HSE06 on r²SCAN geometries run on amorphous Ga-Zn-O with Ga:Zn = 2:1, Ga atom (bonded to 4 O; 3.29 Å from the defect) at an O vacancy with one H 2.6 Å away (charge -1; as H on metal; the missing O was bonded to 3 Ga; the metals nearest to the vacant site are Ga at 1.4 Å, Ga at 1.6 Å, Ga at 2.2 Å, Ga at 3.4 Å and Zn at 3.4 Å) (remark: such values missed their lab check; a learned potential made the glass; metals trap two of the electrons) finished: gallium-71 quadrupolar coupling C_Q = -12.7 MHz
LAK ΔSCF on r²SCAN geometries run on amorphous In-Zn-O with In:Zn = 2:1, In atom (with a share of the trapped electrons; neighbours O at 2.05, 2.17, 2.19 and 2.40 Å; nearest metal In at 2.94 Å; 1.55 Å from the defect) at an O vacancy (charge 0; the missing O was bonded to 2 In and 1 Zn; nearest metals In at 1.5 Å, In at 1.9 Å, Zn at 2.1 Å, Zn at 3.6 Å and In at 3.6 Å) (remark: not checked against measurements; a learned potential made the glass; includes a lasting rearrangement of the glass) finished: In 3d core-level shift (CLS) from the mean In binding energy in the pristine film = -0.34 eV
RPBE//rev-vdW-DF2 run on the reaction Al(CH3)3* + RuF5* → Al(CH3)3F* + RuF4* on Ru(0001) (remark: a lower path, on which other bonds change too, may exist; the barrier may be far too high, as the top wasn't joined to the reactant; no saddle, as the path falls straight to the products; further bonds break past the saddle) finished: proposed-path barrier height with the reactants adsorbed far apart as the zero of energy = 0.70 eV
PBEsol on HSE06 geometries run on InGaZnO4 (P2/m), Tc replacing Ga, Ga and Zn ordered in rows, charge 0, spin 2, about Cs symmetry, nucleus: Zn with 4 O at 1.97 to 2.03 Å, 3.14 Å from the atom with the most spin, mean of 2 alike (remark: the isotropic part lacks core polarization) finished: ⁶⁷Zn isotropic hyperfine interaction A_iso = 4.28 MHz, ⁶⁷Zn dipolar hyperfine coupling T (A∥ = a_iso + 2T) = 0.16 MHz
r²SCAN+rVV10//rev-vdW-DF2 run on Ni(cyclo[CCHCHCHCH]) adsorbed on Al-terminated NiAl(100) (remark: the same calculation in rev-vdW-DF2 missed its lab check) finished: formation energy referenced to solid Ni and gas-phase CH4 and H2 = 4.84 eV
ωB97X-D3(BJ) run on an intermediate of the gas-phase protolysis Pt(CH3)3Cp + HI → Pt(CH3)2CpI + CH4, singlet, whose only reacting bonds are the old Pt-C and the new H-C finished: relative entropy at 298 K and 1 bar (vs. separated reactants) = -143.5 J/(mol K), additional inter-reactant Pt–H bond distance = 1.89 Å, Mayer bond order (MBO) of the additional Pt–H bond linking the reactants = 0.20, Hirshfeld charge of the first reactant fragment = 0.65 e
r²SCAN+rVV10//rev-vdW-DF2 run on HI* → H* + I* on CH2CHCH2-precovered Ir(111) (2.9 CH2CHCH2/nm²), 1.03 nm² of surface per periodic cell (remark: not checked against measurements; an adsorbed state may be short-lived) finished: reaction energy with each species adsorbed separately = -1.95 eV
ωB97M-V//ωB97X-D3(BJ) run on reactant complex of the gas-phase reaction Hf(N(CH3)2)3Cp + HOSiH2OSiH2OH → Hf(OSiH2OSiH2OH)(N(CH3)2)2Cp + HN(CH3)2, singlet; path: direct proton transfer from the second OH; second reactant: a molecular model of a pair of neighbouring silanols; surface modeled: silica (remark: not checked against measurements) finished: H(298 K) − ΣH(free reactants, 298 K) = -83.6 kJ/mol
HSE06 run on c-Si, complex formed by a substitutional Au impurity and interstitial Si, total magnetic moment 1 μB for q = 0 and 0 μB for q = -1, metastable configuration at q = 0 (remark: it has rearranged away from the named sites; one charge is never the lowest (negative U); one vibration describes it poorly; such values missed their lab check) finished: Huang–Rhys factor in charge state 0, starting from the geometry of charge state -1 = 49, effective harmonic phonon energy of the q = 0 potential energy curve in the 0/-1 configuration coordinate diagram = 7 meV, Huang–Rhys factor in charge state -1, starting from the geometry of charge state 0 = 35, effective harmonic phonon energy of the q = -1 potential energy curve in the 0/-1 configuration coordinate diagram = 10 meV, PL band width W(0 K) for electron capture by the 0 state = 0.07 eV
optB88-vdW//rev-vdW-DF2 run on reaction Rh(acac)(cod)(g) + BH3(g) → Rh(s) + BH2OC(CH3)(CHC(CH3)(O))(g) + 19/20 CHCCHCHCCH(g) + 23/10 CH4(g), acac: acetylacetonate, cod: 1,5-cyclooctadiene (remark: this method missed its lab check, putting depositions too far uphill) finished: reaction energy from total electronic energies = 0.82 eV, ΔrG at 200 °C, pi = 1 bar for every gas = -1.44 eV, ΔrG at 300 °C, pi = 1 bar for every gas = -1.88 eV, ΔrG at 400 °C, pi = 1 bar for every gas = -2.31 eV
rev-vdW-DF2//r²SCAN+rVV10 run on S adsorbed on clean ZrN(100), coverage 1.2 nm⁻², reaction S(g) → S(surface), simulation cell with a 0.84 nm² cross-section parallel to the surface (remark: not checked against measurements) finished: mean energy change of the reaction on going from zero to this coverage = -4.75 eV
ωB97M-V//ωB97X-D3(BJ) run on gas-phase oxidative addition of N2H4 to MoI4 to form Mo(NH2)2I4 finished: Eckart-barrier tunnelling transmission coefficient at 100 °C for the highest saddle point along the triplet reaction path = 2, Eckart-barrier tunnelling transmission coefficient at 200 °C for the highest saddle point along the triplet reaction path = 1.5, Eckart-barrier tunnelling transmission coefficient at 300 °C for the highest saddle point along the triplet reaction path = 1.3, Eckart-barrier tunnelling transmission coefficient at 400 °C for the highest saddle point along the triplet reaction path = 1.2
r²SCAN+rVV10 run on otherwise H-covered Ge(001)-2×1, reaction SiH2Cl2(g) → SiH2Cl* + Cl* (dissociative adsorption; SiH2Cl goes to the P atom and Cl to the Ge atom) at the two atoms of one dimer (bare Ge and bare P), 2.56 nm² cell finished: R(Si-P) in the transition-state geometry, new bond = 2.45 Å, R(Cl-Ge) in the transition-state geometry, new bond = 3.49 Å, TS bond length of the Si–Cl bond that is cleaved = 2.16 Å, lower bound on the TS imaginary frequency = 67 cm-1
binary-encounter-Bethe (BEB) theory on G0W0 levels//ωB97X-D3(BJ) run on gaseous SiH2(NHtBu)2, name: bis(tert-butylamino)silane (BTBAS) (remark: not checked against measurements) finished: total ionization cross section at an incident electron energy of 70 eV = 32.7 Å², total ionization cross section at an incident electron energy of 100 eV = 31.6 Å², total ionization cross section at an incident electron energy of 200 eV = 24.8 Å², total ionization cross section at an incident electron energy of 500 eV = 14.4 Å², total ionization cross section at an incident electron energy of 1000 eV = 8.68 Å²
HSE06 ΔSCF on r²SCAN geometries run on w-AlN, complex formed by Hf replacing Al and Y replacing Al, charge +1, atom: Y with 5 N at 2.15 to 3.03 Å, part of the defect (remark: such values missed their lab check, which had only other elements) finished: Y 3d binding energy minus that of yttrium substituting for aluminum in charge state 0 = 0.59 eV
RPBE on r²SCAN geometries run on HfN (Fm-3m), Nb migration by the interstitial mechanism (remark: not checked against measurements) finished: migration energy for three-dimensional diffusion = 1.48 eV, formation energy of the highest transition state for Nb migration, referenced to bulk Nb = 12.09 eV